barium azide (BaN6) (P2_1/m, No. 11), (010) facet, 4.3 Å film by MS1 -> EA 1.71 eV
mercury lead bromide (HgPb2Br4) (C2/m, No. 12), (110) facet, 12.7 Å film by HSE06 -> EA 3.70 eV
cadmium zinc tungsten oxide (Cd2ZnWO6) (P2_1/c, No. 14), (010) facet, 8.2 Å film by HSE06 -> EA 3.48 eV
SnPb2STe2(11-20) slab (P-3m1, No. 164), 8.8 Å film by r²SCAN -> EA 3.58 eV